Computed values

Compound & Symmetry & Functional & Result \\
\hline
Sn$_3$VHf$_4$ & No. 140 & r2SCAN meta-GGA & plasma frequency 1.72 eV; rms Fermi velocity 2.11 ×10⁵ m/s; resistivity times mean free path 39.1 ×10⁻¹⁶ Ω m²; lowest plasma frequency 1.19 eV; highest plasma frequency 2.46 eV; resistivity times mean free path along best axis 22.5 ×10⁻¹⁶ Ω m² \\
Mo$_3$Ta$_5$ & No. 10 & r2SCAN meta-GGA & permittivity at 633 nm (ε1) -0.55; permittivity at 633 nm (ε2) 23 \\
SnPt$_5$Ge & No. 123 & r2SCAN meta-GGA & calculated band gap with spin-orbit coupling 0.00 eV \\
Sr$_4$B$_2$O$_8$ & No. 2 & r2SCAN meta-GGA & bulk over shear modulus 2.30; longitudinal sound speed 4.96 km/s; transverse sound speed 2.60 km/s; mean sound speed 2.91 km/s; Debye temperature 353 K; minimum lattice thermal conductivity 0.94 W/(m K) \\
ScRaNaSi$_2$O$_7$ & No. 11 & r2SCAN shifted to the HSE06 gap & refractive index at 589 nm (at 27° from a) 1.72; refractive index at 589 nm (at 46° from c) 1.74; refractive index at 589 nm (along b) 1.75 \\
Tl2Cr2TeS6 & C2/m & r2SCAN meta-GGA & sizes of spin moments (with spin-orbit coupling, Cr) 2.79 μB; net spin moment (with spin-orbit coupling) 5.99 μB per formula unit \\
Ta$_2$FeSe$_4$ & No. 12 & r2SCAN meta-GGA & electrons per atom (filled shells, Fe 3d) 6.5; band centre from the Fermi level (filled shells, Fe 3d) -3.15 eV; electrons per atom (filled shells, Ta 5d) 4.0; band centre from the Fermi level (filled shells, Ta 5d) -3.04 eV; electrons per atom (filled shells, Se 4p) 4.5; band centre from the Fermi level (filled shells, Se 4p) -4.12 eV \\
GaPbKF$_6$ & No. 149 & r2SCAN meta-GGA & mean Bader charge (K) 0.92 e; mean Bader charge (Pb) 1.61 e; mean Bader charge (Ga) 2.19 e; mean Bader charge (F) -0.79 e \\